First-principles data

Within PBE0-D3(BJ) on r2SCAN+rVV10 geometries, one CO2 molecule in phosphosilicate glass with one P to eight Si (modelled as Si32P4O74) (at one cell's bottleneck, in a ring of 7 Si, 1 P and 8 O atoms, centred 2.04 Å from the nearest atom of the undisturbed glass, closest contact C to O 2.48 Å) (remark: not checked against measurements; the glass is a bond-switching model) is found to have an activation energy of permeability (peak of the lowest-barrier path across the glass, gas-phase reference) of 1.15 eV and a diffusion energy barrier ΔE_diff (top of the easiest pathway through the glass, with the lowest-energy site as zero) of 1.54 eV.
Within ωB97M(2)//PBE0-D3(BJ), the gas-phase reaction IrF3 → IrF2 + F (remark: not checked against measurements) is found to have a molar enthalpy of reaction at 298 K of 302.2 kJ mol⁻¹.
wurtzite AlN with La on 16.7% of the cation sites, with the dopants filling whole columns along c (stress-free, Al40La8N48 cell, single domain) was studied in r²SCAN (remark: the same calculation in r2SCAN+rVV10 missed its lab check), where its piezoelectric charge coefficient (d33) equals 3.3 pm/V, its piezoelectric charge coefficient (d31) equals -1.9 pm/V, its piezoelectric charge coefficient (d15) equals -6.2 pm/V and its film piezoelectric modulus d33,f under substrate clamping, along c equals 2.38 pm/V.
An O atom (bonded to 1 In, 1 Ga and 1 Zn; to 2 In, 1 Ga and 1 Zn without the defect; 3.02 Å from the defect) at an O vacancy (charge +2; the missing O was bonded to 3 Ga; nearest metals Ga at 2.5 Å, Ga at 2.7 Å, Ga at 3.3 Å, Zn at 3.3 Å and Zn at 3.4 Å) in amorphous 1:2:1 indium-gallium-zinc oxide was studied in LAK on r2SCAN geometries (remark: such values missed their lab check; a learned potential made the glass; includes a lasting rearrangement of the glass; the sign means little, as η is near 1), where its ¹⁷O NMR quadrupolar coupling parameter C_Q equals 3.84 MHz.
Within ωB97M-V/SMD//B3LYP-D4, the aqueous reaction of NH3 with the Si model cluster SiH3-SiH3 that cleaves its Si–Si bond (3 additional explicit water molecules, 1 M etchant, direct pathway without adduct formation) (remark: this method missed its lab check) is found to have a gas-phase ΔE_el part of the activation Gibbs energy at 25 °C of 115.5 kJ mol⁻¹, a continuum solvation contribution to the Gibbs energy of activation at 25 °C of -12.5 kJ mol⁻¹, a zero-point energy contribution to the Gibbs free energy of activation at 25 °C of -7.7 kJ mol⁻¹, a finite-temperature enthalpy correction to the Gibbs free energy barrier (without ZPVE) at 25 °C of -2.3 kJ mol⁻¹ and an entropic contribution (−TΔS‡) to the Gibbs free energy of activation at 25 °C of 50.9 kJ mol⁻¹.
Within ωB97M-V//ωB97X-D3(BJ), the gas-phase dissociative ionization e⁻ + FCO → CF + O⁺ + 2 e⁻ (remark: not checked against measurements) is found to have a thermochemical threshold E_th(0 K) of 20.64 eV.
Within B2GP-PLYP-D3(BJ)//ωB97X-D3(BJ), the splitting of a free BrNO molecule into neutral NO and Br fragments (remark: not checked against measurements) is found to have a bond strength (BDE, 0 K) of 1.06 eV.
the surface reaction WOCl4* + Al* ⟶ WOCl3* + AlCl* on the W(110) slab was studied in r2SCAN+rVV10//rev-vdW-DF2 (remark: the same calculation in rev-vdW-DF2 missed its lab check; the barrier may be too low, as DFT didn't follow the whole path), where its barrier height from the separately adsorbed reactants equals 0.26 eV.
Within ωB97M-V//r2SCAN+rVV10, the reaction ZnCl2(N2H4)* + 2 H* (on O) → Zn vacancy holding 2 H + ZnCl2(N2H4)(g) at a top Zn atom (originally bonded to 3 O) on unmodified (10-10) surface of B4-type (wurtzite) ZnO (1.34 nm² slab cell) (remark: not checked against measurements; a state may be metastable) is found to have a desorption energy (E_des) of the etch product of 3.82 eV.
An inhibitor layer of trimethoxy(phenyl)silane (bound by SiPh(OMe)3 + H* → SiC8H11O2* + CH4O) on amorphous Al2O3 with 7.2 OH per 100 Å² of surface (in-plane cell area 1.11 nm²) was studied in rev-vdW-DF2//r2SCAN+rVV10 (remark: r2SCAN+rVV10 missed its lab check on layers' densities and losses; one patch of a glass that a learned potential made; sensitive to the site; the slab has a lower form), where its reaction energy per added molecule from 0 to 0.9 per nm² equals -1.08 eV and its reaction energy per added molecule from 0.9 to 1.8 per nm² equals -0.87 eV.
Si3N4 (P63/m, No. 176) (structure type β-Si3N4, shear loading on (10-10) parallel to [-12-10], other σ_ij = 0) was studied in r²SCAN (remark: this method missed its lab check; the crystal gives way abruptly), where its theoretical shear strength at the first true-stress peak equals 29.0 GPa.
An O atom (bonded to 1 Ga and 3 Zn; 2.63 Å from the defect) at an O vacancy (charge 0; the missing O was bonded to 1 Ga and 3 Zn; nearest metals Zn at 2.1 Å, Zn at 2.1 Å, Zn at 2.5 Å, Ga at 2.6 Å and Ga at 3.1 Å) in amorphous 1:3:6 indium-gallium-zinc oxide was studied in r²SCAN (remark: not checked against measurements; a learned potential made the glass; with the core hole its sign may differ), where its initial-state ΔBE(O 1s) vs. the O mean in the defect-free film equals 0.33 eV and its initial-state oxygen 1s core-electron binding energy minus that of the same atom without the defect equals 0.04 eV.
B2 ScIr (Pm-3m) was studied in RPBE + Boltzmann transport with electron-phonon scattering (remark: the same calculation in r2SCAN missed its lab check on Hall coefficients for a constant mean free path; may not be converged), where its ordinary Hall coefficient for ω_cτ ≪ 1 at 295 K (R_H < 0 for electrons) equals 2.31 ×10⁻¹⁰ m³/C and its μ_Hall (T = 295 K, e-ph scattering only) equals 68 cm²/Vs.
The reaction O-H* + Si2H6 → O-SiH2(SiH3)* + H2 on amorphous Si2N2O functionalized with NH2 at 1.7/nm², OH at 3.4/nm² and NH at 3.4/nm² (supercell area 1.18 nm², p_gas = 10 Pa) was studied in transition-state theory on optB88-vdW//r2SCAN+rVV10 (remark: r2SCAN+rVV10 missed its lab check on sticking probabilities; its edge-sharing tetrahedra may be unusually reactive; one patch of a glass that a learned potential made; the slab has a lower form), where its Arrhenius activation energy of the reaction from the adsorbed state at 250 °C equals 1.33 eV, its base-10 logarithm of the unimolecular rate constant from the adsorbed state in s⁻¹ at 250 °C equals -0.8, its log10 of the back-reaction rate constant in s⁻¹ at 250 °C equals -6.2 and its log10 of the reaction probability per surface collision at 250 °C equals -12.0.
AlH3I(ads) → AlH2I(ads) + H(ads) on the Cu(111) surface was studied in harmonic transition-state theory on optB88-vdW//rev-vdW-DF2 (remark: the same calculation in rev-vdW-DF2 missed its lab check on barriers; the path may not begin at the reactant's pose; the saddle is mainly another motion than the bond's breaking), where its log10(k_rev/s⁻¹) at 300 °C, per site at unit coverages equals 10.6.
Within LDA, wurtzite Al0.67Sc0.33N with B on 8.33% of the cation sites ((0001) film at -3% biaxial strain, one quasi-random Al28Sc16B4N48 cell, single domain) (remark: not checked against measurements) is found to have a stiffness coefficient C11 of 298 GPa, a stiffness coefficient C12 of 162 GPa, a stiffness coefficient C13 of 129 GPa, a stiffness coefficient C33 of 231 GPa and a stiffness coefficient C44 of 71 GPa.
an N vacancy near the interface of Si3N4 on the polar faces of Al0.25Ga0.75N (1.4 Å into the Al0.25Ga0.75N from interface 1, the metal face, (0001), of Al0.25Ga0.75N against Si3N4, total charge +1, reaction: the N vacancy + H2 → 2 H on its cations) was studied in r2SCAN + harmonic transition-state theory (remark: one path at one site in one model; a doubtful saddle; no saddle lies above both ends; only H's modes are counted; no tunnelling; not checked against measurements), where its KIE (k_H/k_D) of the reverse reaction at 125 °C equals 0.5 and its KIE (k_H/k_D) of the reverse reaction at 400 °C equals 0.7.
Within CCSD(T)//ωB97X-D3(BJ), the gas-phase dissociative ionization e⁻ + SnCl2 → SnCl + Cl⁺ + 2 e⁻ (remark: not checked against measurements) is found to have a thermochemical threshold E_th(0 K) of 16.80 eV.
Ti_In + H near the a-Al2O3/bixbyite-In2O3(001) interface (site in bixbyite In2O3, depth 3.7 Å, origin at interface 1) was studied in r²SCAN (remark: one site in one model; not checked against measurements), where its binding energy (positive if bound) relative to interstitial H 7.3 Å into the bixbyite In2O3 (Fermi level at the VBM of bixbyite In2O3) equals -0.43 eV, its binding energy (positive if bound) relative to interstitial H 7.3 Å into the bixbyite In2O3 (Fermi level at mid-gap of bixbyite In2O3) equals -0.43 eV and its binding energy (positive if bound) relative to interstitial H 7.3 Å into the bixbyite In2O3 (Fermi level at the CBM of bixbyite In2O3) equals -0.43 eV.
the cleavage of the Ge–H bond in the GeH(SiH3)F–H cluster model of SiGe by HF2⁻ in aqueous solution (extra explicit waters: 3, etchant: 1 M, mechanism: direct (no adduct), path: alternative to the lowest found) was studied in PBE0-D3(BJ)/SMD//B3LYP-D4 (remark: this method missed its lab check; ωB97M-V's barriers for Ge and SiGe are far above those from measured etch rates), where its Gibbs free energy of activation ΔG‡ at 25 °C for the greatest climb from the reactants or any previously reached minimum equals 122.3 kJ mol⁻¹.
the gas-phase dissociative electron attachment e⁻ + Et2O → CH3CHOCH2CH3 + H⁻ (parent molecule: diethyl ether) was studied in r2SCAN-D4//ωB97X-D3(BJ) (remark: not checked against measurements), where its thermochemical threshold E_th(0 K) equals 3.09 eV.
Within CCSD(T)//PBE0-D3(BJ), the gas-phase reaction TaCl4(OMe) → TaHCl4 + HCHO (remark: not checked against measurements) is found to have a reaction enthalpy change, ΔH_rxn (298 K) of 243.3 kJ mol⁻¹.
the gas-phase reaction [B(OiPr)3]2 → 2 B(OiPr)3 was studied in ωB97M-V//PBE0-D3(BJ) (remark: not checked against measurements; the dimer is a loose pair), where its dissociation enthalpy at 298 K equals 33.2 kJ mol⁻¹, its Gibbs free energy of reaction at 298 K and 1 bar equals -24 kJ mol⁻¹, its Gibbs free energy of reaction at 500 K and 1 bar equals -67 kJ mol⁻¹ and its Gibbs free energy of reaction at 700 K and 1 bar equals -110 kJ mol⁻¹.
An O atom (bonded to 1 In, 2 Ga and 1 Zn; 2.82 Å from the defect) at interstitial H (charge -1; as H on metal; nearest metals Ga at 1.6 Å, Zn at 2.5 Å, Zn at 2.8 Å, Ga at 3.1 Å and Ga at 3.2 Å) in InGaZnO4 (amorphous, quench rate = 270 K/ps) was studied in r²SCAN (remark: such values missed their lab check; a learned potential made the glass; usually not the lowest form at this charge), where its ¹⁷O NMR quadrupolar coupling parameter C_Q equals -1.74 MHz and its asymmetry η_Q of the quadrupole coupling tensor equals 0.83.